Simulation summary

crystal & symmetry & case & method & result \\
\hline
Ca$_2$PN$_3$ & Cmce & (001)-oriented surface, 16.8 Å thick & hybrid DFT (HSE06) & ionization potential 4.71 eV \\
Mg$_2$AuAg & Fm-3m & (110)-oriented surface, 11.5 Å thick & DFT (PBEsol) & WF 4.11 eV \\